a single Hf adatom on bare θ-TaN(0001), ending in Ta | rev-vdW-DF2 | shortest interatomic distance to Ta at the equilibrium adsorption site (lowest in energy) 2.79 Å | z_ad − z_top(clean) at the lowest-energy site 2.15 Å | atoms-in-molecules (AIM) charge at the lowest-energy site 0.29 e | absolute value of the Hirshfeld-projected spin moment on the adatom, most stable site 0.82 μ_B